{"compound": "layered hexagonal (held flat) AlN with Zn on 16.7% of the cation sites and Hf on 16.7% of the cation sites", "system": "clamped to the wurtzite phase's (0001) plane at +1% biaxial strain, one quasi-random Al32Zn8Hf8N48 cell", "method": "LDA", "remark": "not checked against measurements", "energy relative to the wurtzite film [meV per formula unit]": 227.0}
{"compound": "Ca-Ti co-doped h-BN-like AlN (16.7% Ca, 16.7% Ti of cation sites), constrained to be planar", "system": "ε_xx = ε_yy = -3% referred to the wurtzite phase's (0001) plane, one SQS realization, Al₃₂Ca₈Ti₈N₄₈", "method": "HSE06 on r²SCAN+rVV10 geometries", "remark": "not checked against measurements", "energy relative to the wurtzite film [meV per formula unit]": 540.7}